[DFT-r2SCAN] La11Rh4In9 in Cmmm, No. 65: magnetic moment per atom = 0.00 Bohr magnetons per atom
[DFT-r2SCAN] Hf3S4 in P63/mmc, No. 194: calculated density = 8.08 g/cm^3, energy relative to the most stable decomposition products = 115 meV per atom, cohesive energy E_c = 6.04 eV per atom, density of states at the Fermi energy = 0.39 per eV per atom
[r2SCAN+rVV10] ordered In2Se2.5S0.5 in I-4m2, No. 119: bulk modulus B = 49 GPa
[DFT-HSE06] alpha-SrHPO4 in P-1, No. 2: calculated minimum direct energy gap = 7.17 eV, calculated density = 3.49 g/cm^3, energy relative to the most stable decomposition products = 12 meV per atom; vs measured: SrHPO4 (phase not stated): density = 3.544 g/cm³ (288 K)
[r2SCANh] CuZn7Al7GeP8S8 in R3m, No. 160: E_form = -0.83 eV per atom
[r2SCAN+rVV10] Ag3VTe4 in P-43m: mean atomic volume = 31.5 Å³/atom
[r2SCAN+rVV10] Ba8Pd2Au3 in C2/m, No. 12: mean atomic volume = 42.8 Å³/atom
[DFT-r2SCAN] Ru3Ge in P4/mmm, No. 123: E_form = 0.04 eV per atom
[r2SCAN+rVV10] KTcO3 in Pm-3m, No. 221: calculated density = 5.28 g/cm^3, energy relative to the most stable decomposition products = -34 meV per atom, cohesive energy E_c = 5.08 eV per atom, density of states at the Fermi energy = 0.28 per eV per atom
[DFT-r2SCAN] Ag2CuReO4Te in P212121, No. 19: E_form = -0.94 eV per atom
[r2SCAN+rVV10] Cs3Pd3In4Ga in P-6m2, No. 187: calculated E_g = 0.00 eV
[r2SCAN+rVV10] La8CoTe7 in Fm-3m, No. 225: G = 30 GPa, Young's modulus = 76 GPa